First-principles data

Calculations on K3BiO4 (P-1) with r²SCAN yield a calculated smallest direct gap of 1.824 eV. Calculations on the CuRbCl₃(100) surface (I4/mmm) (6.8-Å-thick slab) with HISS yield a calculated smallest direct gap of 1.071 eV.